According to B2GP-PLYP-D3(BJ)//ωB97X-D3(BJ), electron-impact polar dissociation of Ge(SiH₃) gas to SiH₃⁻ + Ge⁺ (remark: not checked against measurements) has a thermodynamic threshold energy at 0 K of 8.82 eV. According to ωB97M-V//ωB97X-D3(BJ), removal of one neutral SH fragment from the free B(SH)₂⁻ ion to leave B(SH)⁻ (remark: not checked against measurements) has a ΔE_diss(0 K) of 4.12 eV. According to ωB97M-V//ωB97X-D3(BJ), gaseous TeMe(SMe) (name: (methanethiolato)(methyl)tellurium) has an energy change of the cation on relaxation from the neutral geometry of -0.46 eV. According to r2SCAN+rVV10, the etch step (*O)Si(CH3)3 + HF(g) → (*O)SiF(CH3)2 + CH4(g) (HF replacing CH3) on α-cristobalite SiO2(101) with 2.4 OSiMe3 and 2.4 OH per nm² (1.63 nm² cell) (remark: not checked against measurements; a better way to the gas may need less) has a desorption energy of the volatile product of 0.17 eV.